First-principles data

zinc-blende SiGe (F-43m), (110) surface, 7.9 Å film, hydrogen-capped / LDA / E_vac − E_CBM: 3.55 eV
rhombohedral CaB3C3 (R3m), neutral B vacancy (VB), 28-atom supercell / PBE / near-Fermi-level density of states (DOS, window half-width ≈ 0.4 eV): 0.193 states/eV per atom
(11-20) trigonal AlBN2 surface (P3m1), 4.3-Å-thick slab / HSE06@PBE / computed VBM–CBM gap: 3.16 eV
trigonal bismuth telluroiodide (P3m1), two-dimensional crystal, layer count 1 / revPBE+D3(BJ) / enthalpy of formation: -0.37 eV atom⁻¹
orthorhombic Al3InN4 (Pmmm) / LDA / frequency of the highest optical mode at Γ in the computed cell: 744.7 cm⁻¹
Mo2WSn6 (C222) / r²SCAN / mean separation ⟨d⟩ between tungsten and its 10 closest neighbors: 2.964 Å
HfZrCrN3 (P3m1), neutral Cr-on-Zr antisite, 36-atom cell / r²SCAN / near-Fermi-level density of states (DOS, window half-width ≈ 0.4 eV): 0.297 states/eV per atom / spin polarization around the Fermi energy: 20.06 % / total magnetic moment per cell: 3.667 Bohr magnetons / maximum spin magnetic moment on a single atom: 2.657 Bohr magnetons
(100) orthorhombic rhodium germanide surface (Pnma), 11.3-Å-thick slab / PBEsol / near-Fermi-level density of states (DOS, window half-width ≈ 0.2 eV): 0.600 states/eV per atom
(001) monoclinic GeSiO4 surface (C2), 12.7-Å-thick slab / PBE+D3(BJ) (remark: doubtful: it includes the strain energy of another functional's geometry) / surface energy γ: 1.31 J/m²
monoclinic InAl4P3As2 (Cm) / PBE / lattice parameter a: 6.960 Å / unit cell dimension b: 4.019 Å / lattice parameter c: 16.58 Å
tetragonal Pb3SnS4 (P4/mmm) / MACE-MPA-0 (machine-learned potential) / V/N: 26.7 Å³ per atom
MgTiO3, (0001) film, about 9 Å thick / HSE03 / E_vac − E_VBM: 6.92 eV
Ti2CuAl (P4/mmm), neutral Cu-on-Ti antisite (next to 8 Al and 4 Ti), 32-atom cell / r²SCAN / near-Fermi-level density of states (DOS, window half-width ≈ 0.4 eV): 0.913 states/eV per atom
tetragonal nonacobalt octasulfide (I4/mmm), neutral antisite Co on the S sublattice (CoS) (4-fold site), S-rich environment, 34 atoms per supercell / PBE / energy of formation: 5.21 eV
(11-20) rhombohedral Ga5PAs4 surface (R3m), 6.0-Å-thick slab / r2SCAN+D3(BJ)-ATM / E_vac − E_VBM: 5.33 eV
(001) orthorhombic barium hydride surface, 7.8-Å-thick slab / PET-OMat-S (machine-learned potential) / surface energy γ: 0.42 J/m²
trigonal BaSr2Sn3O9 (P-3m1) / LDA / effective mass of electrons: 0.21 m0
orthorhombic CsRbAg4I6 (Amm2) / PBEsol / hole effective mass (harmonic mean over directions): 0.688 m0 / G_Hill: 5.71 GPa / Hill Young's modulus EH: 14.81 GPa / frequency of the highest optical mode at Γ in the computed cell: 155.8 cm⁻¹ / alloy formation enthalpy from the Cmcm parent compounds CsAg2I3 and RbAg2I3: 0.263 meV per atom / polycrystalline Poisson's ratio ν (Hill average): 0.296
rhombohedral Ga2Al3Sb5 (R3m), neutral O interstitial defect (O_i), 30-atom supercell / PBE / maximum host-atom displacement: 0.679 Å
MgGeTi2O6 (R3) / LDA (remark: doubtful: it includes the strain energy of another functional's geometry) / enthalpy of formation: -2.86 eV atom⁻¹
WMoS3Se (P3m1), V substituting for W, 1 in 4 / r2SCAN+D3(BJ) / lattice parameter a: 3.206 Å / lattice parameter c: 12.35 Å / mean dopant–neighbour distance over the 6 closest atoms: 2.362 Å / atomic volume change ΔΩ/Ω0: -1.091 %
trigonal In2GaAl3N6 (P3m1), Si substituting for Al (SiAl) (site 2 of 3), 1 of 9 replaced / PET-OMat-S (machine-learned potential) / substitutional energy: 1.10 eV
monoclinic SnHgSeTe (Pm), Al substituting for Hg (AlHg) (next to 1 Se and 5 Te), -1.6% biaxial strain in the (100) plane ({100} in the parent tetragonal cell), 1/8 doping / rVV10 / lattice parameter a: 4.400 Å / unit cell dimension b: 4.261 Å / lattice parameter c: 12.33 Å / mean dopant–neighbour distance over the 6 closest atoms: 2.888 Å / atomic volume change ΔΩ/Ω0: -0.670 %
(100) monoclinic CuTe2I surface (P21/c), 7.9-Å-thick slab / TPSS (remark: doubtful: it includes the strain energy of another functional's geometry) / surface energy γ: 0.51 J/m²